Calculated properties

Fe4Ni(001) surface (I4/mmm, no. 139), film 21.3 angstroms in thickness by revPBE (remark: doubtful: it includes the strain energy of another functional's geometry) → surface energy σ 2.6 J/m^2
Sc4AlN5(010) surface (Immm, no. 71), film 4.4 angstroms in thickness by PET-OMat-S+D3(BJ) (machine-learned potential) → surface energy σ 1.5 J/m^2
orthorhombic tridymite (silicon dioxide) (C2221, no. 20), (110) slab, film 4.4 angstroms in thickness by PBE (remark: doubtful: it includes the strain energy of another functional's geometry) → surface energy σ 0.5 J/m^2 [lab value: SiO2 (phase not stated): mean surface energy = 0.287 J/m² (surface free energy in vacuo)]
metallic rhodium(111) surface, film 19.7 angstroms in thickness by revPBE (remark: doubtful: it includes the strain energy of another functional's geometry) → surface energy σ 1.8 J/m^2
ScTaRu2 (Fm-3m), (110) surface, 11.1 Å film by PBE (remark: doubtful: it includes the strain energy of another functional's geometry) → surface energy σ 2.3 J/m^2
WSiC2 (P3m1), (11-20) surface, 6.2 Å film by PBE (remark: doubtful: it includes the strain energy of another functional's geometry) → surface energy σ 2.1 J/m^2
LaIrP(110) surface (I41md, no. 109), film 5.8 angstroms in thickness by PET-OMAD-S (machine-learned potential) → surface energy σ 1.1 J/m^2
rocksalt scandium mononitride(001) surface (Fm-3m, no. 225), film 13.5 angstroms in thickness by PBEsol → surface energy σ 1.3 J/m^2
HfTiSi2(100) surface (Pmn21, no. 31), film 7.4 angstroms in thickness by PW91 (remark: doubtful: it includes the strain energy of another functional's geometry) → surface energy σ 1.8 J/m^2
scandium(III) oxide(0001) surface (R-3c, no. 167), film 4.7 angstroms in thickness by PBE (remark: doubtful: it includes the strain energy of another functional's geometry) → surface energy σ 1.5 J/m^2
BiSb3Se2Te4(010) surface (Cm, no. 8), film 8.4 angstroms in thickness by PBEsol → surface energy σ 0.4 J/m^2
WGeSi(001) surface (Cmcm, no. 63), film 11.6 angstroms in thickness by RPBE (remark: doubtful: it includes the strain energy of another functional's geometry) → surface energy σ 1.7 J/m^2
elemental silver(001) surface, film 6.2 angstroms in thickness by PET-OMAD-S (machine-learned potential) → surface energy σ 1.2 J/m^2 [lab value: Ag (Fm-3m): mean surface energy = 1.14 J/m² (crystal-vapor)]
Al3BiAsSb(11-20) surface (P3m1, no. 156), film 8.6 angstroms in thickness by PBEsol → surface energy σ 0.5 J/m^2
PbSnS2(110) surface (Pmc21, no. 26), film 14.8 angstroms in thickness by LDA (remark: doubtful: it includes the strain energy of another functional's geometry) → surface energy σ 0.3 J/m^2
SnGeS2(010) surface (Cm, no. 8), film 5.8 angstroms in thickness by PET-OMat-S (machine-learned potential) → surface energy σ 0.3 J/m^2
RuCoAl2(001) surface (P21, no. 4), film 4.7 angstroms in thickness by RPBE (remark: doubtful: it includes the strain energy of another functional's geometry) → surface energy σ 1.8 J/m^2
InCu3O2 (P2), (100) surface, 4.6 Å film by PBE+U (remark: doubtful: it includes the strain energy of another functional's geometry) → surface energy σ 0.5 J/m^2
tungsten diphosphide(100) surface (C2/m, no. 12), film 11.1 angstroms in thickness by PET-MAD-S 1.6 (machine-learned potential) → surface energy σ 1.6 J/m^2
B1 indium(III) nitride(001) surface, film 9.3 angstroms in thickness by PBE (remark: doubtful: it includes the strain energy of another functional's geometry) → surface energy σ 0.7 J/m^2
Sc2Ni2SnTe(11-20) surface (R3m, no. 160), film 8.6 angstroms in thickness by PBEsol → surface energy σ 1.5 J/m^2
In3P2As(100) surface (I-4m2, no. 119), film 4.3 angstroms in thickness by MACE-MPA-0 (machine-learned potential) → surface energy σ 0.5 J/m^2
RuAl2(110) surface (I4/mmm, no. 139), film 13.4 angstroms in thickness by LDA (remark: doubtful: it includes the strain energy of another functional's geometry) → surface energy σ 2.2 J/m^2
Ga4AlAs4Sb(010) surface (Cm, no. 8), film 4.1 angstroms in thickness by PBEsol → surface energy σ 0.6 J/m^2
rocksalt niobium(IV) carbide(110) surface, film 7.9 angstroms in thickness by SevenNet-l3i5 (machine-learned potential) → surface energy σ 2.5 J/m^2 [lab value: NbC (Fm-3m): mean surface energy = 2.35 J/m²]
InBNP(11-20) surface (P3m1, no. 156), film 10.1 angstroms in thickness by MACE-MPA-0 (machine-learned potential) → surface energy σ 0.5 J/m^2
HfTa2O6(11-20) surface (P-3m1, no. 164), film 3.6 angstroms in thickness by MACE-MPA-0 (machine-learned potential) → surface energy σ 0.8 J/m^2
tantalum(V) nitride(001) surface (Cmcm, no. 63), film 10.2 angstroms in thickness by PET-OMat-S (machine-learned potential) → surface energy σ 1.6 J/m^2
baddeleyite (zirconium oxide), (010) slab, film 13.1 angstroms in thickness by rigid-ion Morse (force field) → surface energy σ 3.9 J/m^2 [lab value: ZrO2 (monoclinic, P21/c): mean surface energy = 2.9 J/m² (surface enthalpy, hydrated surface, averaged over facets, calorimetry on nanoparticles)]
chromium tantalate(100) surface (Pmn21, no. 31), film 6.1 angstroms in thickness by WC (remark: doubtful: it includes the strain energy of another functional's geometry) → surface energy σ 1.3 J/m^2
Ni2AuAlSb2 (R3m), (11-20) surface, 4.2 Å film by LDA (remark: doubtful: it includes the strain energy of another functional's geometry) → surface energy σ 1.2 J/m^2
FeCoB(110) surface (Fmmm, no. 69), film 3.6 angstroms in thickness by PET-OMat-S (machine-learned potential) → surface energy σ 2.6 J/m^2